Simulation summary

compound & system & theory & remark & result \\
\hline
4H-carborundum & S–vacancy complex (S_C–V_Si), on the hexagonal site of Si and the quasi-cubic site of C, net spin 1 μB at charge +1 and 2 μB at charge 0 & r2SCAN & the spin is unsure; may be a broken-symmetry spin state & mass-weighted displacement ΔQ between charge states +1 and 0 0.76 amu^½ Å; ΔR_max between charge states +1 and 0 0.09 angstrom \\
α-aluminum(III) oxide & Tc dopant on an Al site (Tc_Al), net spin 2 μB at charge +2 and 3 μB at charge +1 & DD-r2SCAN & - & mass-weighted displacement ΔQ between charge states +2 and +1 1.13 amu^½ Å; ΔR_max between charge states +2 and +1 0.13 angstrom \\